Relaxed structures from a DFT study of these cases:
- the reaction Al(N2H4)* + N2H4(g) → Al(N2H4)2* at a top Al atom (originally bonded to 5 F) on α-AlF3(01-12) at its fivefold site
- the reaction Al(N2H4)2* + 3 F* → Al vacancy + AlF3(N2H4)2(g) at a top Al atom (originally bonded to 5 F) on α-AlF3(01-12) at its fivefold site
- the reaction Al* + 3 F* → Al vacancy + AlF3(g) at a top Al atom (originally bonded to 5 F) on α-AlF3(01-12) at its fivefold site
- the reaction Al* + 3 F* + 2 N2H4(g) → Al vacancy + AlF3(N2H4)2(g) at a top Al atom (originally bonded to 5 F) on α-AlF3(01-12) at its fivefold site
- the vacancy left by removing a top Al atom (originally bonded to 5 F) and 3 F on α-AlF3(01-12) at its fivefold site
- the etch reaction AlF3(s) + 2 N2H4(g) → AlF3(N2H4)2(g) of bulk AlF3 (R-3c)
- a top Al atom (originally bonded to 5 F) carrying 1 N2H4 on α-AlF3(01-12) at its fivefold site
- a top Al atom (originally bonded to 5 F) carrying 2 N2H4 on α-AlF3(01-12) at its fivefold site

They can include metastable forms and reference structures, such as a clean host or a free molecule. Learned potentials proposed many of the starting structures, and made any amorphous part.

A slab (Al48F144H8N4), relaxed in r2SCAN+rVV10 with the first 56 atoms held:
204
Lattice="13.872 0 0 0.5614 13.8607 0 0 0 30" pbc="T T F"
F 6.68 0.451 6
F 13.616 0.451 6.001
F 3.353 3.916 6
F 10.285 3.914 6.001
F 6.958 7.379 6.001
F 13.898 7.383 6
F 3.633 10.847 6
F 10.57 10.849 6
F 1.965 0.369 7.363
F 8.901 0.369 7.363
F 3.991 1.794 7.396
F 10.927 1.794 7.397
F 5.574 3.834 7.363
F 12.509 3.834 7.362
F 0.663 5.26 7.395
F 7.6 5.259 7.396
F 2.246 7.3 7.363
F 9.181 7.299 7.362
F 4.272 8.725 7.396
F 11.207 8.725 7.395
F 5.854 10.765 7.363
F 12.791 10.765 7.363
F 0.944 12.19 7.396
F 7.88 12.19 7.396
Al 0.153 0.141 7.579
Al 7.089 0.141 7.579
Al 3.762 3.606 7.579
Al 10.697 3.606 7.58
Al 0.434 7.072 7.579
Al 7.37 7.071 7.579
Al 4.042 10.536 7.579
Al 10.978 10.537 7.579
Al 3.605 0.18 7.966
Al 10.541 0.18 7.967
Al 0.277 3.646 7.966
Al 7.214 3.645 7.967
Al 3.886 7.111 7.966
Al 10.822 7.111 7.965
Al 0.559 10.576 7.966
Al 7.494 10.576 7.966
F 6.93 1.913 8.076
F 13.866 1.913 8.076
F 2.002 3.298 8.083
F 8.938 3.297 8.086
F 3.603 5.378 8.076
F 10.539 5.378 8.075
F 5.611 6.763 8.085
F 12.546 6.763 8.082
F 7.211 8.843 8.075
F 14.147 8.843 8.077
F 2.283 10.227 8.084
F 9.219 10.228 8.083
F 3.883 12.308 8.076
F 10.819 12.308 8.077
F 5.891 13.693 8.084
F 12.827 13.693 8.084
F 4.132 3.332 9.424
F 0.818 6.8 9.418
F 7.745 6.805 9.419
F 4.423 10.266 9.425
F 11.367 10.28 9.417
F 1.099 13.731 9.429
F 8.033 13.731 9.425
F 11.052 3.365 9.457
F 3.3 0.601 9.62
F 10.231 0.573 9.62
F 6.883 4.072 9.611
F 13.869 4.067 9.618
F 3.565 7.54 9.613
F 10.494 7.553 9.603
F 7.175 11.004 9.614
F 14.123 10.997 9.619
F 5.469 0.591 10.889
F 12.406 0.585 10.898
F 0.697 2.003 10.912
F 7.606 2.015 10.883
F 2.127 4.046 10.923
F 9.046 4.087 10.865
F 4.269 5.479 10.869
F 11.223 5.501 10.858
F 5.73 7.53 10.862
F 12.677 7.538 10.86
F 0.952 8.938 10.887
F 7.876 8.951 10.875
F 2.415 10.983 10.883
F 9.347 10.996 10.863
F 4.563 12.405 10.883
F 11.505 12.417 10.928
Al 0.283 0.271 11.145
Al 7.226 0.278 11.139
Al 3.888 3.735 11.136
Al 0.546 7.196 11.127
Al 7.484 7.207 11.13
Al 4.167 10.666 11.138
Al 11.101 10.669 11.126
Al 7.369 3.756 11.34
Al 10.803 3.767 11.261
Al 4.022 7.205 11.34
Al 10.953 7.195 11.322
Al 7.636 10.678 11.343
Al 3.756 0.274 11.352
Al 10.684 0.302 11.363
Al 0.398 3.735 11.365
Al 0.701 10.665 11.351
F 3.511 2.034 11.628
F 10.401 2.025 11.593
F 5.606 3.423 11.607
F 12.556 3.383 11.586
F 7.083 5.519 11.619
F 14.043 5.506 11.621
F 2.269 6.885 11.61
F 9.193 6.904 11.609
F 3.78 8.969 11.622
F 10.712 8.972 11.59
F 12.82 10.348 11.615
F 5.882 10.353 11.619
F 7.388 12.439 11.62
F 14.337 12.427 11.628
F 2.566 13.804 11.622
F 9.494 13.8 11.633
F 6.931 0.748 12.884
F 13.853 0.721 12.894
F 3.597 4.211 12.869
F 10.559 4.161 12.904
F 14.105 7.648 12.873
F 7.143 7.694 12.864
F 3.855 11.138 12.879
F 10.777 11.108 12.858
F 11.348 6.964 13.037
F 11.074 0.109 13.118
F 0.731 3.492 13.125
F 7.739 3.485 13.068
F 4.423 6.924 13.062
F 1.095 10.371 13.075
F 8.027 10.397 13.067
F 4.722 13.852 13.075
F 2.147 0.599 14.414
F 4.322 2.129 14.408
F 5.745 4.119 14.409
F 7.851 5.649 14.439
F 2.391 7.531 14.358
F 9.296 7.637 14.385
F 11.484 9.047 14.382
F 4.546 9.065 14.402
F 6.015 11.027 14.422
F 12.957 10.976 14.42
F 1.245 12.498 14.41
F 8.181 12.54 14.382
Al 0.404 0.369 14.526
Al 7.33 0.418 14.525
Al 4.014 3.866 14.504
Al 0.651 7.323 14.508
Al 7.558 7.378 14.504
Al 4.272 10.803 14.52
Al 11.206 10.77 14.489
F 9.074 0.642 14.564
F 0.918 5.584 14.553
F 12.669 4.042 14.793
Al 11.044 7.308 14.814
Al 3.912 0.385 14.905
F 11.209 2.129 14.904
Al 7.521 3.882 14.857
Al 4.144 7.315 14.888
Al 0.848 10.758 14.909
Al 7.786 10.803 14.897
Al 10.855 0.357 14.959
F 2.392 3.498 15.035
Al 0.583 3.797 14.968
F 11.086 12.413 15.035
F 12.656 0.031 15.129
F 5.712 0.073 15.113
F 7.184 2.071 15.122
F 3.856 5.508 15.129
F 10.651 5.583 15.053
F 5.942 7.04 15.114
F 12.876 7.011 15.073
F 7.436 9.011 15.147
F 2.649 10.468 15.106
F 9.582 10.46 15.093
F 4.154 12.444 15.143
F 0.292 1.991 15.185
F 9.261 3.617 15.18
F 0.548 8.953 15.152
Al 11.019 3.888 15.624
F 10.841 7.727 16.44
F 3.621 0.812 16.488
F 7.173 4.248 16.475
F 3.804 7.74 16.463
F 0.555 11.182 16.493
F 7.519 11.247 16.48
F 10.549 0.354 16.637
F 0.572 4.099 16.63
H 12.43 5.792 16.68
H 10.312 1.868 17.127
N 11.993 4.992 17.126
N 10.454 2.862 17.352
H 8.573 3.61 17.455
H 12.808 4.496 17.487
H 11.235 2.868 18.004
H 10.973 6.463 17.994
N 9.329 3.394 18.103
N 11.287 5.543 18.292
H 10.441 4.983 18.418
H 8.995 2.669 18.731

A slab (Al48F144H8N4), relaxed in r2SCAN+rVV10 with the first 56 atoms held:
204
Lattice="13.872 0 0 0.5614 13.8607 0 0 0 30" pbc="T T F"
F 6.68 0.451 6
F 13.616 0.451 6.001
F 3.353 3.916 6
F 10.285 3.914 6.001
F 6.958 7.379 6.001
F 13.898 7.383 6
F 3.633 10.847 6
F 10.57 10.849 6
F 1.965 0.369 7.363
F 8.901 0.369 7.363
F 3.991 1.794 7.396
F 10.927 1.794 7.397
F 5.574 3.834 7.363
F 12.509 3.834 7.362
F 0.663 5.26 7.395
F 7.6 5.259 7.396
F 2.246 7.3 7.363
F 9.181 7.299 7.362
F 4.272 8.725 7.396
F 11.207 8.725 7.395
F 5.854 10.765 7.363
F 12.791 10.765 7.363
F 0.944 12.19 7.396
F 7.88 12.19 7.396
Al 0.153 0.141 7.579
Al 7.089 0.141 7.579
Al 3.762 3.606 7.579
Al 10.697 3.606 7.58
Al 0.434 7.072 7.579
Al 7.37 7.071 7.579
Al 4.042 10.536 7.579
Al 10.978 10.537 7.579
Al 3.605 0.18 7.966
Al 10.541 0.18 7.967
Al 0.277 3.646 7.966
Al 7.214 3.645 7.967
Al 3.886 7.111 7.966
Al 10.822 7.111 7.965
Al 0.559 10.576 7.966
Al 7.494 10.576 7.966
F 6.93 1.913 8.076
F 13.866 1.913 8.076
F 2.002 3.298 8.083
F 8.938 3.297 8.086
F 3.603 5.378 8.076
F 10.539 5.378 8.075
F 5.611 6.763 8.085
F 12.546 6.763 8.082
F 7.211 8.843 8.075
F 14.147 8.843 8.077
F 2.283 10.227 8.084
F 9.219 10.228 8.083
F 3.883 12.308 8.076
F 10.819 12.308 8.077
F 5.891 13.693 8.084
F 12.827 13.693 8.084
F 4.13 3.341 9.42
F 0.81 6.8 9.419
F 4.414 10.271 9.417
F 11.348 10.273 9.419
F 1.098 13.741 9.423
F 8.028 13.733 9.414
F 11.05 3.353 9.48
F 7.73 6.821 9.464
F 3.285 0.614 9.612
F 10.227 0.619 9.612
F 6.929 4.079 9.614
F 13.847 4.07 9.619
F 3.592 7.541 9.616
F 10.519 7.474 9.619
F 7.171 10.997 9.606
F 14.127 11.014 9.61
F 11.495 12.409 10.826
F 5.452 0.615 10.876
F 12.398 0.596 10.875
F 0.692 2.023 10.897
F 7.608 2.014 10.854
F 2.135 4.08 10.904
F 4.279 5.484 10.879
F 5.752 7.545 10.941
F 12.673 7.521 10.908
F 0.951 8.948 10.866
F 7.879 8.94 10.915
F 2.405 11.003 10.87
F 9.337 11.013 10.876
F 4.549 12.424 10.87
F 9.08 4.049 11.018
F 11.229 5.448 10.958
Al 0.274 0.28 11.134
Al 7.209 0.278 11.126
Al 3.883 3.747 11.136
Al 0.561 7.212 11.128
Al 4.154 10.679 11.13
Al 10.835 3.717 11.249
Al 7.499 7.205 11.231
Al 11.086 10.675 11.153
Al 3.74 0.289 11.343
Al 10.68 0.252 11.334
Al 7.34 3.74 11.34
Al 4.037 7.22 11.35
Al 0.693 10.68 11.344
Al 7.621 10.678 11.327
Al 0.423 3.753 11.353
Al 10.958 7.185 11.359
F 10.653 8.955 11.521
F 3.478 2.052 11.614
F 5.585 3.403 11.576
F 12.572 3.386 11.636
F 7.082 5.489 11.624
F 14.045 5.515 11.623
F 9.225 6.843 11.629
F 2.277 6.884 11.595
F 3.758 8.982 11.614
F 5.861 10.361 11.59
F 12.819 10.353 11.573
F 14.32 12.446 11.619
F 7.359 12.451 11.585
F 2.549 13.822 11.618
F 9.485 13.809 11.604
F 10.447 2.003 11.662
F 6.915 0.76 12.863
F 13.832 0.764 12.872
F 3.626 4.206 12.897
F 14.152 7.682 12.868
F 3.85 11.161 12.863
F 10.848 11.204 12.875
F 10.642 4.114 13.037
F 7.286 7.606 12.994
F 7.973 10.42 13.019
F 11.639 13.752 13.046
F 4.123 0.024 13.067
F 7.59 3.394 13.064
F 0.825 3.534 13.1
F 11.362 6.835 13.104
F 4.433 6.935 13.054
F 1.097 10.396 13.062
F 11.744 9.141 13.64
F 11.339 1.955 14.337
F 7.862 5.531 14.297
F 2.459 7.62 14.302
F 9.489 7.811 14.323
F 8.159 12.54 14.302
F 1.299 12.555 14.336
F 2.121 0.695 14.443
F 4.26 2.159 14.402
F 4.596 9.108 14.399
F 6.007 11.129 14.414
Al 0.393 0.415 14.502
Al 7.315 0.386 14.5
F 9.076 0.576 14.473
F 12.683 4.199 14.468
Al 0.75 7.431 14.501
Al 4.291 10.841 14.502
F 13.02 11.04 14.478
Al 3.978 3.894 14.558
F 0.951 5.674 14.565
Al 11.278 10.678 14.55
F 5.723 4.085 14.703
H 9.716 5.732 14.658
Al 11.268 7.826 14.695
Al 11.003 3.649 14.775
Al 7.658 7.353 14.77
Al 7.782 10.81 14.837
Al 10.854 0.246 14.851
Al 3.894 0.407 14.905
F 9.264 3.234 14.873
Al 7.518 3.793 14.858
Al 0.56 3.888 14.91
Al 4.203 7.357 14.875
F 9.552 10.452 14.883
Al 0.898 10.845 14.913
F 5.682 0.06 15.073
F 0.206 2.074 15.12
F 2.342 3.567 15.141
F 3.806 5.551 15.104
F 5.93 6.996 15.082
F 12.96 7.219 15.057
F 7.372 9.087 15.056
F 2.682 10.496 15.086
F 4.107 12.487 15.125
F 13.237 13.856 15.11
F 7.143 2.006 15.161
F 0.643 9.041 15.185
F 11.104 12.355 15.161
N 10.217 5.377 15.471
F 11.391 9.266 15.844
H 9.465 5.075 16.102
N 10.802 6.534 16.104
F 8.231 7.038 16.346
F 3.793 7.759 16.443
F 7.612 11.298 16.427
F 10.617 0.684 16.476
F 3.625 0.843 16.492
F 0.224 4.2 16.544
F 7.67 4.189 16.494
F 0.686 11.332 16.494
N 11.439 3.209 16.694
H 11.532 6.209 16.733
H 10.032 6.942 16.657
H 11.39 2.186 16.801
H 12.4 3.516 16.881
H 9.641 3.52 17.525
N 10.592 3.846 17.692
H 10.858 3.48 18.602
